Computed values

formula	case	theory	remark	reaction energy (from the free gas and the empty glass, negative if favourable) [eV]
amorphous GeS2	reaction S-S + H2O → S-OH + H-S of one molecule with one S-S bond, at one 2.05 Å bond picked as typical, with the attacked S bonded to 1 S and 1 Ge, and the leaving S to 1 S and 1 Ge at an angle of 101° to the bond	r²SCAN+rVV10	this method missed its lab check on reaction energies; a learned potential made the glass	0.71